AgBaF5(1 0 0) surface [P-1], 8.3 Å film by DFT (PBEsol) => ionization energy 6.93 eV
K2FrH3(11-20) surface [P-3m1], 8.3 Å film by MS1 => ionization energy 3.48 eV